RPBE gives diffusion of the pair of substitutional As and a vacancy on Si sites along the (011) twin boundary in C54 TiSi2 (with a the shortest axis and c the longest) (remark: not checked against measurements) a defect segregation energy with respect to bulk TiSi₂ (negative = bound) of -0.57 eV.